We ran r2SCAN+rVV10 on Tl2SeI2Br4 (I4/m) and found that its formation energy is -0.47 eV/atom.
We ran r2SCAN+rVV10 on tetragonal lanthanum cobalt carbide (LaCoC) (P4_2/mmc) and found that its formation energy is -0.20 eV/atom.
When K2Na3Au5H15 (C2/m) is calculated with r2SCAN, the formation energy is -0.18 eV/atom.
When Lu5Pb3 (P63/mcm) is calculated with r2SCAN+rVV10, the formation energy is -0.60 eV/atom.